{"compound": "CuAu-ordered AlGaAs2", "space_group": "P-4m2", "system": "+1% uniaxial deformation along [100]", "method": "r2SCAN meta-GGA", "strain energy [meV per atom]": 0.839, "stress along the uniaxial loading direction (positive for tension) [GPa]": 1.173}
{"compound": "Sb4Se3Te3", "system": "2D form, +4.5% in-plane biaxial strain", "method": "r2SCAN meta-GGA", "strain energy [meV per atom]": 21.78, "avg. in-plane σ_2D (tension > 0) [N/m]": 2.163}
{"compound": "orthorhombic TiSn3O8", "space_group": "Immm", "system": "-3% uniaxial deformation along [100]", "method": "PET-MAD-S 1.6 (machine-learned potential)", "strain energy [meV per atom]": 11.48, "stress along the uniaxial loading direction (positive for tension) [GPa]": -10.57}
{"compound": "tetragonal Ag3Au5", "space_group": "I4/mmm", "system": "(110) plane strained biaxially by +1%", "method": "SevenNet-l3i5 (machine-learned potential)", "strain energy [meV per atom]": 0.710, "mean biaxial stress (tension positive) [GPa]": 0.593}
{"compound": "rhombohedral HgZnSSe", "space_group": "R3m", "system": "-2.4% uniaxial deformation along [0001]", "method": "Stillinger-Weber (force field)", "strain energy [meV per atom]": 3.670, "stress along the uniaxial loading direction (positive for tension) [GPa]": -2.045}
{"compound": "orthorhombic RuWO5", "space_group": "Amm2", "system": "(100) plane strained biaxially by +0.75%", "method": "DFT-LDA", "remark": "doubtful: it includes the strain energy of another functional's geometry", "strain energy [meV per atom]": 5.821}
{"compound": "tetragonal InLiO", "space_group": "P4/mmm", "system": "(001) plane strained biaxially by -1.5%", "method": "SevenNet-l3i5 (machine-learned potential)", "strain energy [meV per atom]": 3.730, "mean biaxial stress (tension positive) [GPa]": -3.046}
{"compound": "rhombohedral CdZn2S3", "space_group": "R3", "system": "(0001) plane strained biaxially by -2%", "method": "Stillinger-Weber (force field)", "strain energy [meV per atom]": 8.374, "mean biaxial stress (tension positive) [GPa]": -3.113}
{"compound": "triclinic Y2Ga2AlInN6", "space_group": "P1", "system": "(001) plane strained biaxially by +0.8%", "method": "PET-MAD-S 1.6+D3(BJ) (machine-learned potential)", "strain energy [meV per atom]": 1.555, "mean biaxial stress (tension positive) [GPa]": 2.220}
{"compound": "zinc-blende SiGe", "space_group": "F-43m", "system": "+1.2% biaxial strain in the (110) plane", "method": "SCAN", "strain energy [meV per atom]": 3.710, "mean biaxial stress (tension positive) [GPa]": 2.324}
{"compound": "rhombohedral Cd3Hg2S3Se2", "space_group": "R3m", "system": "(0001) plane strained biaxially by -1.5%", "method": "r2SCAN meta-GGA", "strain energy [meV per atom]": 3.409, "mean biaxial stress (tension positive) [GPa]": -1.356}
{"compound": "MnP-type platinum monogermanide", "space_group": "Pnma", "system": "+1.2% [001]/[100] shear strain", "method": "PET-OMAD-S (machine-learned potential)", "strain energy [meV per atom]": 0.530, "τ_shear [GPa]": 0.898}
{"compound": "SnGeSi", "space_group": "Imm2", "system": "+3% uniaxial strain along [100], other dimensions held", "method": "GFN1-xTB (tight binding)", "strain energy [meV per atom]": 7.625, "stress along the uniaxial loading direction (positive for tension) [GPa]": 3.000}
{"compound": "rock-salt titanium nitride", "space_group": "Fm-3m", "system": "+1% uniaxial deformation along [110]", "method": "MEAM (force field)", "strain energy [meV per atom]": 1.427, "stress along the uniaxial loading direction (positive for tension) [GPa]": 4.761}
{"compound": "monoclinic In5GaAs6", "space_group": "Cm", "system": "(001) plane strained biaxially by +2.4%", "method": "r2SCAN meta-GGA", "strain energy [meV per atom]": 11.60, "mean biaxial stress (tension positive) [GPa]": 2.766}
{"compound": "orthorhombic Na9Sn4", "space_group": "Cmcm", "system": "(001) plane strained biaxially by +1%", "method": "PET-MAD-S 1.6 (machine-learned potential)", "strain energy [meV per atom]": 0.952, "mean biaxial stress (tension positive) [GPa]": 0.534}